When Bi3Ni3O11 in #201 is calculated with r2SCAN, the calculated density is 8.95 g/cm^3, the energy relative to the most stable decomposition products is -3 meV/atom and the cohesive energy is 4.12 eV atom⁻¹.